DFT results

calcium osmium hydride (Ca2OsH6) in Fm-3m, No. 225, T = 300 K / r2SCAN / four-phonon scattering as a percentage of all scattering of heat-carrying phonons 16
Ca2BiF in P21/c, Sn on Bi's site / HSE06 (remark: further charges may be stable) / E(+1/0) - E_VBM 0.02 eV / E_CBM - E(+1/0) 1.54 eV / E(0/-1) - E_VBM 0.32 eV / E_CBM - E(0/-1) 1.24 eV